Relaxed structures from a DFT study of Pt on Si's site next to interstitial O in Si (Fd-3m)

They can include metastable forms and reference structures, such as a clean host or a free molecule. Learned potentials proposed many of the starting structures, and made any amorphous part.

A periodic cell (OPtSi255, charge +1, net moment 1 μB), relaxed in HSE06:
257
Lattice="-10.8781 10.8781 10.8781 10.8781 -10.8781 10.8781 10.8781 10.8781 -10.8781" pbc="T T T"
Si 14.907 6.84 -6.806
Pt 12.079 9.361 -6.827
Si 6.799 9.518 -6.799
Si 9.559 12.189 -6.805
Si 5.442 5.443 -5.438
Si 10.883 5.449 -5.445
Si 16.288 5.464 -5.436
Si 8.167 8.164 -5.445
Si 5.44 10.876 -5.44
Si 8.183 13.57 -5.436
Si 4.08 4.08 -4.08
Si 9.519 4.088 -4.082
Si 14.948 4.086 -4.08
Si 6.807 6.8 -4.082
Si 12.221 6.811 -4.065
Si 4.081 9.516 -4.078
Si 9.529 9.503 -4.064
Si 6.804 12.23 -4.08
Si 10.874 2.724 -2.721
Si 16.313 2.724 -2.722
Si 2.72 5.432 -2.716
Si 8.158 5.439 -2.717
Si 13.601 5.443 -2.713
Si 5.443 8.156 -2.721
Si 10.874 8.156 -2.689
Si 2.722 10.875 -2.72
Si 8.161 10.882 -2.713
Si 5.443 13.595 -2.722
Si 9.512 1.363 -1.36
Si 14.954 1.364 -1.362
Si 1.359 4.068 -1.353
Si 6.794 4.075 -1.359
Si 12.231 4.082 -1.359
Si 4.082 6.794 -1.36
Si 1.362 9.516 -1.361
Si 6.801 9.512 -1.358
Si 4.083 12.235 -1.362
Si 4.094 17.626 -1.427
Si 9.51 6.792 -1.344
Si 2.7 18.957 -0.114
Si 5.406 -0.003 0.006
Si 10.874 0.003 -0.004
Si 16.315 0.005 -0.001
Si 2.715 2.687 0.006
Si 8.144 2.71 0.002
Si 13.597 2.722 -0.001
Si 0.003 5.433 0.002
Si 5.429 5.426 0.002
Si 10.873 5.433 0.008
Si 2.722 8.156 -0.004
Si 8.151 8.155 0.008
Si 0.018 10.874 0.015
Si 5.44 10.879 -0.001
Si 2.724 13.596 -0.001
Si 1.23 1.325 1.254
Si 1.37 17.621 1.283
Si 9.516 -1.356 1.357
Si 14.958 -1.349 1.366
Si 6.782 1.353 1.373
Si 12.235 1.359 1.356
Si 17.68 1.362 1.356
Si -1.352 4.071 1.364
Si 4.072 4.063 1.373
Si 9.51 4.071 1.363
Si 14.959 4.079 1.358
Si 1.362 6.797 1.357
Si 6.789 6.791 1.363
Si 12.237 6.795 1.364
Si -1.356 9.518 1.362
Si 4.078 9.517 1.356
Si 9.514 9.518 1.364
Si 1.369 12.239 1.366
Si 6.797 12.241 1.358
Si -1.36 14.949 1.362
Si 4.081 14.962 1.356
Si 2.413 -0.306 2.456
Si -0.061 18.975 2.557
Si 5.418 -2.707 2.725
Si 10.874 -2.716 2.718
Si 16.314 -2.716 2.722
Si 8.159 0.003 2.72
Si 13.596 0.002 2.72
Si 19.037 -0.011 2.714
Si 0.011 2.699 2.725
Si 10.877 2.716 2.717
Si 16.321 2.717 2.717
Si 5.496 2.777 2.744
Si -2.712 5.432 2.719
Si 2.722 5.44 2.72
Si 13.601 5.436 2.718
Si 8.18 5.461 2.72
Si 0.002 8.155 2.718
Si 5.434 8.158 2.717
Si 10.888 8.169 2.718
Si -2.714 10.877 2.723
Si 2.721 10.877 2.72
Si 8.154 10.882 2.718
Si 0.003 13.595 2.722
Si 5.435 13.602 2.717
Si 2.708 16.319 2.714
O 3.277 0.553 3.501
Si 9.513 -4.072 4.077
Si 14.957 -4.077 4.083
Si 12.238 -1.363 4.079
Si 6.79 -1.337 4.084
Si 9.521 1.359 4.082
Si 14.961 1.354 4.073
Si -4.059 4.06 4.074
Si 1.381 4.071 4.084
Si 6.842 4.123 4.103
Si 12.24 4.073 4.072
Si -1.354 6.794 4.077
Si 4.078 6.802 4.082
Si 9.533 6.814 4.076
Si -4.074 9.517 4.079
Si 1.356 9.519 4.079
Si 6.792 9.521 4.072
Si -1.358 12.238 4.083
Si 4.073 12.242 4.073
Si -4.077 14.961 4.082
Si 1.358 14.959 4.079
Si -1.352 17.685 4.068
Si 4.268 1.549 4.311
Si 10.875 -5.431 5.434
Si 8.149 -2.713 5.433
Si 13.597 -2.721 5.443
Si 10.877 -0.007 5.438
Si 8.182 2.73 5.449
Si 13.598 2.706 5.425
Si -5.424 5.425 5.434
Si 0.006 5.43 5.433
Si 10.885 5.439 5.427
Si 5.449 5.463 5.449
Si -2.713 8.156 5.434
Si 2.712 8.158 5.438
Si 8.158 8.166 5.427
Si -5.434 10.881 5.434
Si -0.002 10.878 5.443
Si 5.425 10.879 5.425
Si -2.717 13.601 5.44
Si 2.716 13.599 5.439
Si 2.699 -2.659 5.494
Si 0.059 -0.019 5.495
Si 5.544 0.038 5.54
Si 2.757 2.825 5.539
Si 9.513 -6.788 6.789
Si 6.791 -4.07 6.795
Si 12.237 -4.083 6.802
Si 9.518 -1.362 6.801
Si 4.1 -1.31 6.825
Si 12.242 1.349 6.791
Si 1.408 1.381 6.826
Si -1.352 4.072 6.795
Si 9.536 4.087 6.8
Si 14.965 4.055 6.773
Si -4.069 6.794 6.789
Si 1.356 6.799 6.801
Si 6.805 6.818 6.8
Si 12.244 6.792 6.778
Si -1.365 9.518 6.802
Si 4.068 9.524 6.791
Si 9.511 9.525 6.778
Si -4.079 12.239 6.798
Si 1.356 12.241 6.8
Si 6.774 12.247 6.774
Si 6.876 1.391 6.878
Si 4.11 4.157 6.878
Si 8.155 5.437 8.148
Si 13.598 5.407 8.117
Si 10.866 8.147 8.122
Si -5.432 8.157 8.143
Si 8.126 10.879 8.117
Si 8.154 -5.435 8.155
Si 5.443 -2.719 8.168
Si 10.878 -2.723 8.159
Si 2.732 0.013 8.198
Si 8.202 -0.002 8.203
Si 0 2.724 8.168
Si 5.455 2.737 8.19
Si 10.884 2.707 8.151
Si -2.717 5.436 8.155
Si 2.716 5.483 8.203
Si -0.005 8.16 8.159
Si 5.425 8.165 8.151
Si -2.727 10.879 8.162
Si 2.716 10.881 8.158
Si -5.441 13.596 8.156
Si 6.796 -6.794 9.516
Si 4.078 -4.073 9.523
Si 9.518 -4.083 9.519
Si 1.362 -1.357 9.535
Si 6.805 -1.355 9.529
Si -1.355 1.36 9.524
Si 4.094 1.375 9.545
Si 9.548 1.361 9.546
Si -4.075 4.077 9.516
Si 1.363 4.087 9.529
Si 6.811 4.093 9.539
Si 12.249 4.059 9.496
Si -1.364 6.8 9.519
Si 4.08 6.829 9.545
Si 9.514 6.795 9.497
Si -4.091 9.518 9.525
Si 1.356 9.522 9.517
Si 6.778 9.53 9.496
Si 12.223 9.504 9.467
Si -6.808 12.229 9.506
Si 9.467 12.253 9.452
Si 10.855 5.4 10.837
Si 8.119 8.136 10.837
Si 10.799 10.859 10.765
Si 8.159 -8.157 10.873
Si 5.44 -5.438 10.879
Si 2.72 -2.72 10.888
Si 8.163 -2.725 10.883
Si -0.002 0.001 10.888
Si 5.445 -0.002 10.891
Si -2.72 2.721 10.879
Si 2.717 2.726 10.891
Si 8.162 2.714 10.886
Si -5.439 5.441 10.873
Si -0.006 5.444 10.883
Si 5.433 5.443 10.886
Si -2.727 8.162 10.88
Si 2.715 8.178 10.893
Si -6.834 9.388 12.131
Si 6.803 -4.084 12.24
Si 4.082 -1.361 12.245
Si 1.357 1.363 12.245
Si 6.803 1.359 12.246
Si -1.365 4.084 12.24
Si 4.077 4.085 12.246
Si -4.089 6.808 12.242
Si 1.359 6.803 12.24
Si 6.79 6.8 12.24
Si 9.462 9.529 12.161
Si 5.445 -2.722 13.599
Si 2.726 0.007 13.599
Si -0.004 2.726 13.599
Si 5.443 2.724 13.598
Si -2.727 5.447 13.597
Si 2.717 5.445 13.601
Si 8.157 5.438 13.588
Si 4.09 -4.089 14.953
Si 1.367 -1.352 14.954
Si -1.37 1.371 14.953
Si 4.084 1.366 14.957
Si -4.1 4.1 14.952
Si 1.357 4.085 14.957
Si 2.728 -2.722 16.308
Si -0.003 0.009 16.308
Si -2.734 2.735 16.312
Si 2.721 2.726 16.312
Si 4.085 -1.361 17.665
Si 1.358 1.366 17.665
Si 2.716 -0.002 19.015
Si -0.003 2.728 19.021

A periodic cell (OPtSi255), relaxed in HSE06:
257
Lattice="-10.8781 10.8781 10.8781 10.8781 -10.8781 10.8781 10.8781 10.8781 -10.8781" pbc="T T T"
Si 6.795 9.526 -6.797
Si 12.208 9.53 -6.828
Si 13.559 8.161 -5.488
Si 8.154 8.164 -5.439
Si 5.433 16.311 -5.398
Si 9.517 4.106 -4.056
Si 6.794 6.801 -4.081
Si 12.2 6.807 -4.123
Si 9.518 9.523 -4.08
Si 6.794 12.239 -4.072
Si 4.071 14.95 -4.055
Si 13.536 5.417 -2.792
Si 5.431 2.732 -2.706
Si 10.872 2.723 -2.711
Si 8.155 5.457 -2.706
Si 5.432 8.161 -2.724
Si 10.882 8.162 -2.721
Si 8.158 10.877 -2.717
Si 5.432 13.587 -2.706
Si 2.708 16.311 -2.706
Si 17.669 4 -1.483
Si 14.88 6.791 -1.482
Si 4.068 1.369 -1.353
Si 6.797 4.089 -1.353
Si 12.232 4.08 -1.364
Si 4.071 6.802 -1.363
Si 9.523 6.807 -1.355
Si 6.797 9.513 -1.362
Si 4.067 12.224 -1.355
Si 6.798 14.95 -1.352
Si 4.072 17.676 -1.352
Si 9.518 1.369 -1.346
Si 16.278 5.397 -0.253
Si 5.432 0.01 0.004
Si 10.889 0.011 0.004
Si 16.322 0.006 0.002
Si 2.702 2.732 0
Si 8.159 2.731 0.007
Si 13.614 2.736 -0.008
Si 5.431 5.444 -0.001
Si 10.884 5.444 0.002
Si 2.71 8.157 0.001
Si 8.159 8.156 0
Si 0.04 10.919 0.029
Si 5.435 10.868 -0.002
Si 2.733 13.612 0.002
Si 8.164 13.589 0
Si 2.71 19.043 0
Si 15.001 4.123 1.317
Si 9.527 -1.351 1.359
Si 14.963 -1.354 1.364
Si 4.062 -1.344 1.357
Si 20.383 -1.349 1.353
Si 1.322 1.396 1.359
Si 6.796 1.369 1.36
Si 12.252 1.374 1.357
Si 17.675 1.376 1.358
Si 4.068 4.089 1.358
Si 9.524 4.086 1.364
Si 1.337 6.818 1.364
Si 6.799 6.792 1.358
Si 12.254 6.797 1.358
Si 4.076 9.511 1.36
Si 9.528 9.505 1.352
Si 6.801 12.226 1.352
Si 1.392 12.27 1.38
Si 4.089 14.967 1.356
Si 1.348 17.68 1.352
Si -1.201 9.676 1.583
Si 5.433 -2.709 2.708
Si 16.316 -2.717 2.724
Si 2.694 0.025 2.71
Si 8.162 0.009 2.713
Si 13.606 0.013 2.72
Si 19.029 0.011 2.718
Si 5.432 2.731 2.713
Si 10.891 2.729 2.72
Si -0.057 2.77 2.715
Si 16.33 2.757 2.709
Si 2.7 5.446 2.714
Si 8.161 5.438 2.724
Si 13.636 5.453 2.709
Si 5.435 8.144 2.714
Si 10.889 8.151 2.718
Si 2.736 10.882 2.728
Si 8.162 10.857 2.702
Si 0.003 13.615 2.728
Si 5.444 13.592 2.705
Si 2.714 16.322 2.705
Si -0.021 19.04 2.702
Si -2.782 5.581 2.81
Si 0.088 8.186 2.826
Si -2.693 10.965 2.825
Si 9.529 12.208 4.05
Si 14.954 -4.079 4.081
Si 6.797 -1.352 4.063
Si 12.243 -1.353 4.075
Si -1.373 1.374 4.08
Si 4.07 1.373 4.067
Si 9.524 1.365 4.075
Si 14.968 1.385 4.069
Si -4.081 4.104 4.107
Si 1.342 4.09 4.079
Si 6.798 4.076 4.082
Si 12.263 4.09 4.069
Si -1.333 6.841 4.144
Si 4.074 6.793 4.081
Si 9.526 6.796 4.081
Si -4.038 9.548 4.147
Si 6.803 9.496 4.063
Si 4.093 12.238 4.074
Si 6.804 14.947 4.055
Si 1.359 14.971 4.074
Si -1.382 17.681 4.063
Si 4.069 17.682 4.055
Si 1.427 9.543 4.154
Si -1.335 12.304 4.153
Si 16.311 -5.44 5.44
Si 8.154 -2.724 5.413
Si 13.59 -2.719 5.44
Si -0.007 0.009 5.434
Si 5.434 0.011 5.417
Si 10.876 -0.002 5.435
Si 16.312 0.012 5.436
Si 2.71 2.724 5.434
Si 8.159 2.712 5.44
Si 13.6 2.722 5.443
Si 5.437 5.433 5.44
Si 10.889 5.435 5.436
Si 8.163 8.154 5.438
Si 5.444 10.85 5.416
Si 2.713 13.591 5.42
Si 8.16 13.559 5.389
Si -0.028 16.322 5.417
Si 5.424 16.303 5.397
Si -2.722 2.725 5.453
Si 0.011 5.442 5.469
Si -2.697 8.181 5.503
Si 2.757 8.153 5.483
Si -5.437 10.891 5.471
Si 0.014 10.892 5.473
Si -2.725 13.635 5.482
Si 6.782 -4.096 6.741
Si 4.027 -1.345 6.723
Si 14.949 -6.799 6.801
Si 12.223 -4.078 6.801
Si 9.508 -1.369 6.782
Si 14.95 -1.354 6.795
Si 6.8 1.345 6.802
Si 1.357 1.362 6.798
Si 12.234 1.356 6.797
Si -1.359 4.081 6.813
Si 4.079 4.072 6.801
Si 9.524 4.073 6.795
Si -4.077 6.802 6.823
Si 1.374 6.799 6.823
Si 6.801 6.795 6.797
Si 12.238 6.795 6.807
Si -6.798 9.52 6.813
Si -1.341 9.538 6.844
Si 4.106 9.517 6.822
Si 9.522 9.518 6.798
Si 1.371 12.249 6.817
Si 6.807 12.2 6.755
Si -4.079 12.253 6.824
Si 4.069 14.947 6.765
Si 8.139 -5.527 8.032
Si 5.352 -2.739 8.033
Si 5.417 13.536 8.085
Si 13.584 -5.436 8.16
Si 10.836 -2.733 8.161
Si 2.722 -0.003 8.151
Si 8.145 -0.042 8.162
Si 13.577 -0.014 8.162
Si 0.002 2.717 8.164
Si 5.441 2.706 8.16
Si 10.864 2.7 8.162
Si -2.719 5.436 8.174
Si 2.73 5.432 8.172
Si 8.161 5.433 8.154
Si -5.442 8.16 8.174
Si 0.012 8.157 8.182
Si 5.457 8.155 8.173
Si 10.876 8.158 8.161
Si -8.162 10.881 8.165
Si -2.722 10.89 8.182
Si 2.723 10.873 8.166
Si 8.162 10.882 8.157
Si 9.463 -4.203 9.407
Si 6.676 -1.415 9.41
Si 9.509 -9.499 9.52
Si 12.215 -6.784 9.526
Si 1.379 -1.369 9.521
Si 12.21 -1.372 9.529
Si 4.093 1.337 9.526
Si 9.505 1.333 9.529
Si -1.352 1.351 9.521
Si 1.369 4.069 9.525
Si 6.802 4.072 9.515
Si 12.223 4.068 9.523
Si -1.356 6.795 9.53
Si 4.088 6.797 9.525
Si 9.513 6.797 9.517
Si -4.084 9.523 9.53
Si 1.368 9.518 9.532
Si 6.807 9.523 9.523
Si 4.08 12.232 9.514
Si 7.805 -3.075 10.622
Si 10.866 -10.865 10.876
Si 8.137 -8.129 10.87
Si 10.834 -5.425 10.883
Si 2.749 -2.741 10.871
Si 0.013 -0.012 10.875
Si 5.453 -0.043 10.884
Si 2.732 2.703 10.878
Si 8.157 2.711 10.879
Si -5.432 5.446 10.879
Si 0.01 5.432 10.882
Si 5.444 5.432 10.877
Si 10.868 5.435 10.877
Si -2.712 8.166 10.882
Si 2.731 8.159 10.885
Si 8.156 8.159 10.879
O 8.699 -2.19 11.636
Pt 6.598 -4.274 12.195
Si 1.396 1.323 12.237
Si 6.817 1.337 12.242
Si -1.344 4.063 12.235
Si 4.089 4.068 12.236
Si 9.511 4.077 12.238
Si -4.073 6.806 12.236
Si 1.368 6.796 12.238
Si 6.792 6.799 12.236
Si 9.422 -6.708 12.254
Si 4.17 -1.456 12.255
Si 2.769 -0.056 13.594
Si 0.024 2.694 13.588
Si 5.445 2.701 13.592
Si -2.709 5.433 13.586
Si 2.73 5.433 13.591
Si 8.144 5.435 13.592
Si 0.009 8.163 13.591
Si 5.58 -2.778 13.693
Si 1.373 4.07 14.945
Si -1.353 6.797 14.942
Si 4.102 -4.08 14.986
Si 1.374 -1.372 14.959
Si 4.089 1.343 14.957
Si 6.793 4.074 14.959
Si 2.724 -2.721 16.332
Si 0.008 -0.007 16.312
Si 2.724 2.71 16.312
Si 0.01 5.434 16.294
Si -1.345 4.027 17.6
Si 1.361 1.358 17.676
Si -0.003 2.722 19.029
Si 1.351 -1.352 20.399

A periodic cell (OPtSi255, charge -1, net moment 1 μB), relaxed in HSE06:
257
Lattice="-10.8781 10.8781 10.8781 10.8781 -10.8781 10.8781 10.8781 10.8781 -10.8781" pbc="T T T"
Si 10.875 10.877 -10.874
Si 10.886 8.167 -8.163
Si 9.529 6.811 -6.805
Si 8.154 8.163 -5.453
Si 5.442 5.456 -5.43
Si 6.798 6.812 -4.082
Si 12.24 6.79 -4.101
Si 9.509 9.521 -4.101
Si 6.773 12.244 -4.107
Si 4.099 4.141 -4.012
Si 13.596 5.402 -2.766
Si 10.863 8.144 -2.755
Si 8.121 10.877 -2.766
Si 5.45 2.731 -2.691
Si 8.153 5.434 -2.734
Si 2.714 5.475 -2.678
Si 5.412 8.165 -2.741
Si 5.433 13.6 -2.724
Si 2.716 16.317 -2.708
Si 14.957 1.359 -1.359
Si 12.242 4.044 -1.399
Si 14.968 6.748 -1.432
Si 9.508 6.789 -1.384
Si 6.762 9.523 -1.399
Si 12.219 9.5 -1.406
Si 4.078 12.239 -1.359
Si 9.467 12.249 -1.432
Si 1.359 14.954 -1.353
Si 4.085 1.366 -1.339
Si 9.543 1.359 -1.338
Si 1.355 4.097 -1.336
Si 6.807 4.088 -1.344
Si 4.078 6.824 -1.338
Si 10.863 5.383 -0.063
Si 8.101 8.144 -0.063
Si 13.577 8.067 -0.115
Si 10.786 10.858 -0.115
Si 5.445 -0.001 0.011
Si 10.895 -0.003 0.013
Si 16.312 -0.002 0.003
Si 2.717 2.726 0.011
Si 8.162 2.716 0.009
Si 13.6 2.723 0
Si 5.435 5.443 0.009
Si -0.006 5.453 0.014
Si 2.716 8.176 0.013
Si 5.441 10.882 0
Si 2.717 13.593 0.003
Si 8.159 13.595 -0.006
Si 2.718 19.034 0.004
Si 12.221 6.732 1.259
Si 9.45 9.502 1.258
Si 4.08 -1.363 1.363
Si 9.528 -1.362 1.368
Si 14.949 -1.361 1.359
Si 20.39 -1.361 1.359
Si 1.356 1.362 1.363
Si 6.802 1.358 1.366
Si 12.243 1.365 1.366
Si 17.668 1.365 1.36
Si 4.077 4.083 1.366
Si 9.518 4.077 1.357
Si 14.947 4.097 1.364
Si 1.357 6.809 1.368
Si 6.796 6.799 1.357
Si 4.084 9.524 1.366
Si 1.358 12.23 1.359
Si 6.815 12.229 1.364
Si 4.083 14.949 1.36
Si 1.358 17.671 1.359
Si 10.878 8.161 2.504
Si 2.727 0.008 2.718
Si 8.166 0.001 2.723
Si 13.593 0 2.721
Si 19.03 0.002 2.716
Si -0.004 2.725 2.719
Si 5.451 2.732 2.721
Si 10.882 2.728 2.723
Si 16.309 2.729 2.716
Si 2.72 5.447 2.723
Si 8.185 5.466 2.719
Si 13.585 5.47 2.716
Si -0.008 8.164 2.72
Si 5.446 8.163 2.723
Si 2.719 10.874 2.721
Si 8.188 10.866 2.716
Si -0.005 13.59 2.715
Si 5.447 13.59 2.716
Si -2.704 16.334 2.719
Si 2.721 16.311 2.716
Si 9.578 6.859 4.035
Si 1.367 -1.352 4.074
Si 6.804 -1.361 4.078
Si 12.23 -1.36 4.079
Si 17.666 -1.358 4.069
Si -1.365 1.363 4.074
Si 4.088 1.369 4.076
Si 9.521 1.367 4.082
Si 14.945 1.369 4.072
Si 1.357 4.085 4.078
Si 6.816 4.097 4.074
Si 12.238 4.098 4.076
Si 17.667 4.087 4.08
Si -1.371 6.807 4.077
Si 4.085 6.802 4.082
Si 14.914 6.836 4.116
Pt 12.056 9.335 4.085
Si 1.359 9.511 4.079
Si 6.817 9.519 4.076
Si -1.364 12.232 4.078
Si 4.088 12.226 4.072
Si 9.555 12.195 4.115
Si 1.36 14.947 4.069
Si 6.806 14.948 4.08
Si -4.044 14.993 4.099
Si 2.724 -2.72 5.429
Si 8.166 -2.725 5.432
Si 13.583 -2.724 5.433
Si -0.001 0.005 5.429
Si 5.446 0.004 5.434
Si 10.874 0.003 5.443
Si 16.297 0.002 5.42
Si -2.726 2.724 5.43
Si 2.723 2.727 5.434
Si 8.166 2.734 5.44
Si 13.591 2.731 5.438
Si -0.006 5.447 5.432
Si 5.452 5.447 5.44
Si 16.301 5.449 5.432
Si 10.898 5.484 5.429
Si -2.739 8.162 5.434
Si 2.721 8.155 5.443
Si 8.202 8.179 5.429
Si -0.005 10.865 5.433
Si 5.45 10.872 5.438
Si -2.704 13.601 5.448
Si 2.721 13.578 5.421
Si 8.168 13.582 5.432
Si 0.004 16.313 5.425
Si -5.361 10.893 5.546
Si 6.806 -4.083 6.788
Si 12.231 -4.085 6.798
Si 4.083 -1.359 6.787
Si 9.512 -1.359 6.801
Si 14.936 -1.356 6.782
Si 1.36 1.365 6.787
Si 6.802 1.367 6.796
Si 12.233 1.368 6.799
Si -1.364 4.087 6.788
Si 4.086 4.083 6.796
Si 9.532 4.108 6.784
Si 14.953 4.087 6.801
Si -4.09 6.8 6.8
Si 1.36 6.793 6.801
Si 6.826 6.813 6.784
Si 12.267 6.824 6.81
Si -6.775 9.525 6.846
Si -1.366 9.512 6.798
Si 4.087 9.514 6.799
Si 9.543 9.548 6.809
Si 1.363 12.217 6.782
Si 6.806 12.234 6.801
Si 4.084 14.932 6.771
Si -1.347 14.958 6.796
Si -4.018 12.258 6.866
Si 5.446 -2.722 8.141
Si 2.713 -0.006 8.141
Si -0.003 2.727 8.141
Si 0.006 13.571 8.138
Si 10.88 -8.141 8.186
Si 8.16 -5.443 8.155
Si 10.872 -2.721 8.158
Si 8.148 -0.001 8.162
Si 13.592 0.005 8.157
Si 5.433 2.714 8.16
Si 10.872 2.732 8.154
Si -2.724 5.441 8.155
Si 2.718 5.429 8.162
Si 8.162 5.443 8.158
Si -5.422 8.161 8.187
Si -0.002 8.153 8.158
Si 5.451 8.153 8.154
Si 10.88 8.161 8.163
Si -8.148 10.889 8.183
Si -2.684 10.873 8.2
Si 2.723 10.873 8.157
Si 8.158 10.875 8.169
Si 5.441 13.592 8.154
Si 9.516 -9.514 9.526
Si 6.798 -6.8 9.518
Si 9.51 -4.077 9.521
Si 6.781 -1.355 9.527
Si 12.233 -1.358 9.516
Si 4.067 1.348 9.514
Si 9.51 1.366 9.514
Si -4.081 4.079 9.518
Si 1.364 4.062 9.527
Si 6.795 4.077 9.515
Si -6.795 6.797 9.526
Si -1.358 6.791 9.521
Si 4.085 6.791 9.514
Si 9.521 6.802 9.52
Si -9.517 9.52 9.525
Si -4.062 9.514 9.542
Si 1.361 9.514 9.516
Si 6.795 9.518 9.525
Si 8.155 -8.157 10.882
Si 5.435 -5.437 10.872
Si 8.145 -2.717 10.881
Si 5.389 -0.023 10.894
Si 10.87 0.002 10.873
Si 2.696 2.67 10.894
Si 8.135 2.705 10.883
Si -5.438 5.436 10.882
Si 0.002 5.426 10.881
Si 5.424 5.416 10.883
Si 10.87 5.432 10.88
Si -2.706 8.153 10.892
Si 2.721 8.151 10.873
Si 8.151 8.151 10.88
Si 4.008 -1.483 12.148
Si 1.236 1.289 12.148
Si 9.51 -6.791 12.242
Si 6.779 -4.066 12.247
Si 9.509 -1.356 12.236
Si -1.347 4.06 12.247
Si 9.507 4.069 12.236
Si -4.072 6.791 12.242
Si 1.363 6.79 12.236
Si 6.788 6.788 12.236
Si 6.767 1.346 12.252
Si 4.065 4.048 12.252
Si 2.339 -0.379 13.374
Si 8.145 -5.432 13.597
Si 5.394 -2.719 13.605
Si 8.147 -0.002 13.6
Si 0 2.675 13.604
Si 5.48 2.761 13.636
Si -2.713 5.426 13.597
Si 2.717 5.428 13.6
Si -5.434 8.155 13.597
Si 0.005 8.151 13.598
Si 5.431 8.154 13.593
O 3.27 0.553 14.317
Si 6.773 -1.346 14.959
Si 1.373 4.054 14.959
Si -6.796 6.794 14.952
Si -1.353 6.788 14.955
Si 4.073 6.796 14.956
Si 4.232 1.513 15.182
Si -5.435 5.433 16.308
Si 0.003 5.42 16.312
Si 2.713 -2.637 16.355
Si 0.083 -0.008 16.353
Si 2.734 2.798 16.424
Si 1.365 1.383 17.723
Si -1.359 4.069 17.678
